With G0W0@ωB97X-D3(BJ)//ωB97X-D3(BJ), we obtain for gaseous ZnCl2(NCMe) (name: (acetonitrile)dichlorozinc) (remark: not checked against measurements) a binding energy of occupied level 14 counted down from the HOMO, degenerate levels counted once of 30.6 eV. With G0W0@ωB97X-D3(BJ)//ωB97X-D3(BJ), we obtain for gaseous GaCl2(NHtBu) (name: (tert-butylamido)dichlorogallium) (remark: not checked against measurements) a binding energy of occupied level 14 counted down from the HOMO, degenerate levels counted once of 16.2 eV, a binding energy of occupied level 15 counted down from the HOMO, degenerate levels counted once of 16.6 eV, a binding energy of occupied level 16 counted down from the HOMO, degenerate levels counted once of 18.8 eV, a binding energy of occupied level 17 counted down from the HOMO, degenerate levels counted once of 22.7 eV, a binding energy of occupied level 18 counted down from the HOMO, degenerate levels counted once of 24.2 eV and a binding energy of occupied level 19 counted down from the HOMO, degenerate levels counted once of 24.5 eV. With G0W0@ωB97X-D3(BJ)//ωB97X-D3(BJ), we obtain for gaseous SiH3(NHtBu) (name: (tert-butylamino)silane) (remark: not checked against measurements) a binding energy of occupied level 14 counted down from the HOMO, degenerate levels counted once of 22.5 eV, a binding energy of occupied level 15 counted down from the HOMO, degenerate levels counted once of 24.4 eV and a binding energy of occupied level 16 counted down from the HOMO, degenerate levels counted once of 27.6 eV. Calculations on gaseous GaMe2(NMe2) (name: (dimethylamido)dimethylgallium) with G0W0@ωB97X-D3(BJ)//ωB97X-D3(BJ) (remark: not checked against measurements) yield a binding energy of occupied level 14 counted down from the HOMO, degenerate levels counted once of 27.2 eV.